Calculated properties

Compound & Symmetry & Case & Method & Result \\
\hline
BaCd$_2$O$_3$ & Imm2, no. 44 & - & HSE06 & calculated E$_g$^dir 2.42 eV; calculated E$_g$ (with SOC) 1.65 eV \\
Co2CrAl & Fm-3m & - & r2SCAN+DMFT at 600 K with a fixed double counting, paramagnetic, from the conductivity under 0.5 eV & DMFT plasma frequency from the optical conductivity below 0.5 eV 3.68 eV \\
GeSbTe$_3$ & P-31m, no. 162 & spin-restricted & r2SCAN+D4 & volume per atom 33.2 A^3/atom \\
Th$_4$SbTe$_3$ & P4/mmm, no. 123 & - & r2SCAN+rVV10 & K$_0$ 90 GPa \\